Calculations on zinc-blende cadmium(II) sulfide (+2% uniaxial strain along [001]) with HSE06@PBE yield a calculated smallest direct gap of 1.987 eV. As measured, unstrained CdS (cubic, F-43m) has a band gap of 2.41 eV.
With PBE0@PBE, we obtain for ZrC (space group P63mc) (started as P63mc (form 1)) a calculated smallest direct gap of 1.948 eV.
With GW (G₀W₀@PBE), we obtain for InAlPAs (space group Pmm2) (at 2 GPa) a calculated smallest direct gap of 1.617 eV.
With r2SCAN meta-GGA, we obtain for GeSiO4 (space group Cc) (+2% biaxial strain in the (100) plane) a calculated smallest direct gap of 5.305 eV.